We ran LDA on ReTe2 in P-6m2, No. 187 and found that its DOS within ~0.2 eV of E_F is 0.777 states/eV per atom.
We ran rMS-RPBEl on AuMo in Pmmn, No. 59 and found that its DOS within ~0.2 eV of E_F is 0.613 states/eV per atom and its avg. Fermi velocity v_F is 4.370 10⁵ m/s.
When Ni3Si in Pm-3m, No. 221 is calculated with HSE06, the DOS within ~0.2 eV of E_F is 0.335 states/eV per atom and the avg. Fermi velocity v_F is 1.848 10⁵ m/s.
We ran r2SCAN+rVV10 on mitrofanovite Pt3Te4 and found that its DOS within ~0.2 eV of E_F is 0.323 states/eV per atom.
We ran r2SCAN+rVV10 on NiAg2Cu3 in P2/m and found that its DOS within ~0.2 eV of E_F is 0.402 states/eV per atom.
We ran HSE06+D3(BJ) on Hf2TaSe4Te2 in P3m1 (-0.5% uniaxial strain along [1-100]) and found that its DOS within ~0.2 eV of E_F is 0.299 states/eV per atom, its strain-induced change in total energy is 0.164 meV/atom and its tension-positive uniaxial stress is -0.482 GPa.
We ran LDA on SnTi2Se6 in C2/m (remark: doubtful) and found that its DOS within ~0.2 eV of E_F is 0.250 states/eV per atom.
When BaAgAl3 in I4mm (on the lattice of BaAgGa3) is calculated with MS1, the DOS within ~0.2 eV of E_F is 0.454 states/eV per atom.
We ran LDA on NiSc2As in Amm2, No. 38 and found that its DOS within ~0.2 eV of E_F is 0.680 states/eV per atom and its avg. Fermi velocity v_F is 2.565 10⁵ m/s.
We ran HSE06 on Ir2CaC2 in Fddd, No. 70 and found that its DOS within ~0.2 eV of E_F is 0.322 states/eV per atom.
When Hf3ON in R3m, No. 160 (lattice fixed to that of Hf3CN) is calculated with r2SCAN+D3(BJ)-ATM, the DOS within ~0.2 eV of E_F is 0.363 states/eV per atom.
We ran r2SCAN+SOC on SrCaLa4In2N2 in I4/mmm (+2.4% uniaxial strain along [110]) and found that its DOS within ~0.2 eV of E_F is 0.383 states/eV per atom, its strain-induced change in total energy is 4.646 meV/atom and its tension-positive uniaxial stress is 2.285 GPa.
When SnGaMg2 in I4/mmm, No. 139 (lattice fixed to that of Mg2AlSn) is calculated with HSE06, the DOS within ~0.2 eV of E_F is 0.377 states/eV per atom and the avg. Fermi velocity v_F is 14.05 10⁵ m/s.
When Ni5Mo in Cmmm, No. 65 (at 8 gigapascals) is calculated with OFR2, the DOS within ~0.2 eV of E_F is 0.884 states/eV per atom.
When Au3CaB in P-6m2, No. 187 is calculated with HSE06, the DOS within ~0.2 eV of E_F is 0.243 states/eV per atom.
When Al3PdZr3Si2 in P-62m, No. 189 is calculated with optB86b-vdW, the DOS within ~0.2 eV of E_F is 0.682 states/eV per atom.
When PtPdF6 in R-3, No. 148 is calculated with HSE06 (remark: doubtful: it relaxed to a cell whose proportions differ from the given one's by over 8%), the DOS within ~0.2 eV of E_F is 0.560 states/eV per atom.
We ran LDA on CuHf2H2 in I4/mmm, No. 139 and found that its DOS within ~0.2 eV of E_F is 0.614 states/eV per atom.
We ran HSE06 on IrLa2Ca in R3m, No. 160 (at 6 gigapascals) and found that its DOS within ~0.2 eV of E_F is 1.014 states/eV per atom and its avg. Fermi velocity v_F is 3.151 10⁵ m/s.
We ran SOGGA on HfV2TaC4 in Pmm2 and found that its DOS within ~0.2 eV of E_F is 0.408 states/eV per atom.
When Cu2AgPt in Cmmm, No. 65 is calculated with LDA+SOC, the DOS within ~0.2 eV of E_F is 0.326 states/eV per atom.
When Zn2YSi in Amm2, No. 38 is calculated with r2SCAN+SOC, the DOS within ~0.2 eV of E_F is 0.291 states/eV per atom.
When ordered Sn0.3Ge0.3Si0.4 in R3m, No. 160 is calculated with revTPSS, the DOS within ~0.2 eV of E_F is 0.067 states/eV per atom.
When Pd8TeS in P-4 (-2.4% biaxial strain in the (001) plane) is calculated with WC, the DOS within ~0.2 eV of E_F is 0.474 states/eV per atom.